Crystal & Symmetry & Functional & Remark & Result \\
\hline
Cd$_{3}$Zn$_{4}$Te$_{7}$ & R3m & Stillinger-Weber (force field) & - & mean atomic volume 30.6 Å³/atom \\
TiNbZn2 & P4/mmm & PBEsol+SOC & - & DOS near E$_{F}$ (about ±0.2 eV) 0.688 states/eV per atom; mean Fermi speed 3.754 10⁵ m/s \\
MoPt2Cu & Pmmm & GGA-PBEsol & - & DOS near E$_{F}$ (about ±0.2 eV) 0.735 states/eV per atom; mean Fermi speed 4.443 10⁵ m/s; Hill-averaged shear modulus G$_{H}$ 116.9 GPa; VRH Young's modulus 305.9 GPa; orientationally averaged unscreened plasma frequency 5.953 eV; ρ × λ (directional average) 8.018 10⁻¹⁶ Ω m² \\
ZnScGaSe3Te & P1 & GGA-PBEsol & without LO-TO splitting & highest-frequency Γ mode without LO–TO splitting 280 cm^-1 \\